Calculated properties

InAl<sub>3</sub>N<sub>2</sub>As<sub>2</sub> (space group Cm) by LAK => calculated E<sub>gap</sub> 0.00 eV
C<sub>16</sub>H<sub>11</sub>ITe (space group P1) by PBEsol+D3(BJ) => calculated E<sub>gap</sub> 0.70 eV
BaZn<sub>2</sub> (space group Imma) by HSE06 hybrid DFT => calculated E<sub>gap</sub> 0.00 eV
RbBrF (space group I4/mmm) by M06-2X => calculated E<sub>gap</sub> 6.40 eV
LaCu<sub>2</sub>BiO<sub>2</sub>S<sub>2</sub> (space group Cmm2) by HSE06 hybrid DFT => calculated E<sub>gap</sub> 2.26 eV
KAgC<sub>2</sub> (space group P4<sub>2</sub>/mmc) by HSE06 hybrid DFT (remark: doubtful: two programs disagree under PBEsol) => calculated E<sub>gap</sub> 3.65 eV
Ba4AsO6 (space group R-3c) by HSE12s+SOC => calculated E<sub>gap</sub> 0.00 eV
Ba3Ca2Nb4O15 (space group P3m1), on the lattice of Ba3Sr2Nb4O15 by DD-PBE0 => calculated E<sub>gap</sub> 4.39 eV